First-principles data

formula; space group; system; functional; remark; result
AgAuIn4; Amm2; -; BEEF-vdW; -; N(E) within ~0.4 eV of E_F 0.352 states/eV per atom
Ge₅SiY₆; No. 5; -; GGA-PBEsol; -; N(E) within ~0.4 eV of E_F 0.521 states/eV per atom
CrPd6In; P4/mmm; +1% uniaxial strain along [100]; GGA-PBEsol; -; "N(E) within ~0.4 eV of E_F 0.913 states/eV per atom; maximum spin magnetic moment on a single atom 2.770 μB; total energy per atom referenced to zero strain 0.425 meV atom⁻¹; σ_uniaxial (tensile > 0) 0.955 GPa"
CoSiTi; No. 62; pressurized to 2 GPa; GGA-PBEsol; -; N(E) within ~0.4 eV of E_F 0.761 states/eV per atom
TiW₂; No. 194; -; BEEF-vdW; -; N(E) within ~0.4 eV of E_F 0.612 states/eV per atom
Fe₂GeMn₂Sc₄Si₃; No. 6; -1.5% biaxial strain parallel to (010); GGA-PBEsol; -; "N(E) within ~0.4 eV of E_F 0.818 states/eV per atom; degree of spin polarisation around E_F -19.54 %; maximum spin magnetic moment on a single atom 1.708 μB; total energy per atom referenced to zero strain 2.013 meV atom⁻¹; average in-plane normal stress (+ tensile, − compressive) -1.202 GPa"
Ba₃Nb₂O₉Ti; No. 164; -; GAM; -; N(E) within ~0.4 eV of E_F 0.275 states/eV per atom
Ti5MoFe6; Immm; +1.2% uniaxial strain along [100]; GGA-PBEsol; -; "N(E) within ~0.4 eV of E_F 0.854 states/eV per atom; degree of spin polarisation around E_F 31.46 %; maximum spin magnetic moment on a single atom 0.547 μB; total energy per atom referenced to zero strain 0.964 meV atom⁻¹; σ_uniaxial (tensile > 0) 2.447 GPa"
Ge₃MoNb₄; No. 140; -; vdW-DF-cx; -; N(E) within ~0.4 eV of E_F 0.594 states/eV per atom
Hg₈S₃Se₄Te; No. 123; -; GGA-PBEsol; doubtful; N(E) within ~0.4 eV of E_F 0.399 states/eV per atom
BaO₆RhSc; No. 163; -; r²SCAN; -; "N(E) within ~0.4 eV of E_F 0.608 states/eV per atom; maximum spin magnetic moment on a single atom 1.036 μB"
CoNi₆PtSi₈; No. 6; -3% biaxial strain parallel to (001); r²SCAN; -; "N(E) within ~0.4 eV of E_F 0.256 states/eV per atom; average in-plane normal stress (+ tensile, − compressive) -7.942 GPa"
Ta3WAl12; Immm; -; GGA-PBEsol; -; N(E) within ~0.4 eV of E_F 0.284 states/eV per atom
InSbSe₄; No. 1; -; HSE06+D3(BJ); -; N(E) within ~0.4 eV of E_F 0.286 states/eV per atom
Cu₁₂InSn₂; No. 87; -; r²SCAN; -; N(E) within ~0.4 eV of E_F 0.251 states/eV per atom
C₂N₂SSc₈Se₃; No. 12; -; GGA-PBEsol; -; N(E) within ~0.4 eV of E_F 0.270 states/eV per atom
Se₈Sn₃V; No. 164; -; LDA; -; "N(E) within ~0.4 eV of E_F 0.354 states/eV per atom; degree of spin polarisation around E_F 57.53 %; maximum spin magnetic moment on a single atom 1.342 μB"
LaO₄Zn₃; No. 223; -; r²SCAN; -; N(E) within ~0.4 eV of E_F 0.171 states/eV per atom
Ba3Sr2CaPd3Ag3; C2; +2% biaxial strain in the (100) plane, other dimensions held; TM; -; N(E) within ~0.4 eV of E_F 0.536 states/eV per atom
Ca₈Mg₅Zn; No. 65; -; GGA-PBEsol; -; N(E) within ~0.4 eV of E_F 0.804 states/eV per atom
Re₄S₂Se₅Te; No. 156; -; LDA; -; "N(E) within ~0.4 eV of E_F 0.883 states/eV per atom; maximum spin magnetic moment on a single atom 0.000 μB"
Ca₂PtRhSi₂; No. 11; -1.5% biaxial strain parallel to (001); GGA-PBEsol; -; "N(E) within ~0.4 eV of E_F 0.524 states/eV per atom; total energy per atom referenced to zero strain 3.802 meV atom⁻¹; average in-plane normal stress (+ tensile, − compressive) -2.017 GPa"
As₂Ga₃N; No. 156; fixed Ga₃NP₂ cell; OFR2; -; N(E) within ~0.4 eV of E_F 0.075 states/eV per atom
CrN₄Sc₃; No. 13; fixed Sc₃MoN₄ cell; GGA-PBEsol; -; "N(E) within ~0.4 eV of E_F 0.236 states/eV per atom; degree of spin polarisation around E_F 60.46 %; maximum spin magnetic moment on a single atom 2.439 μB"
MnCuCo4Sn2; P4/mmm; +1.5% biaxial strain in the (001) plane, other dimensions held; r²SCAN; doubtful: it relaxed to a cell whose proportions differ from the given one's by over 8%; "N(E) within ~0.4 eV of E_F 0.664 states/eV per atom; degree of spin polarisation around E_F -34.66 %; maximum spin magnetic moment on a single atom 3.601 μB; total energy per atom referenced to zero strain 5.794 meV atom⁻¹; average in-plane normal stress (+ tensile, − compressive) 4.399 GPa"
Ir₃Ta; No. 166; -; OFR2; -; "N(E) within ~0.4 eV of E_F 0.398 states/eV per atom; energy difference ΔE with respect to the Pm3̄m phase 5.27 meV atom⁻¹"
CoCrPt₆; No. 99; -; r²SCAN; -; "N(E) within ~0.4 eV of E_F 0.971 states/eV per atom; maximum spin magnetic moment on a single atom 3.193 μB"
Mg2AgAu3Cu10; Cm; -; HSE; doubtful: this method may have relaxed the cell to another structure than the given one; N(E) within ~0.4 eV of E_F 0.243 states/eV per atom
Mo₂NbO₆; No. 136; +1.5% biaxial strain parallel to (100); GGA-PBEsol; -; "N(E) within ~0.4 eV of E_F 0.403 states/eV per atom; total energy per atom referenced to zero strain 3.621 meV atom⁻¹; average in-plane normal stress (+ tensile, − compressive) 3.621 GPa"
AgCuGeHgSe₄; No. 40; uniaxially strained by +2.4% along [100]; HSE; -; N(E) within ~0.4 eV of E_F 0.296 states/eV per atom
Cr₂N₄TiV; No. 47; -; OFR2; doubtful; "N(E) within ~0.4 eV of E_F 0.415 states/eV per atom; degree of spin polarisation around E_F -35.35 %; maximum spin magnetic moment on a single atom 2.520 μB"
Mo₃ReSSe₇; No. 6; -; LDA; -; N(E) within ~0.4 eV of E_F 0.251 states/eV per atom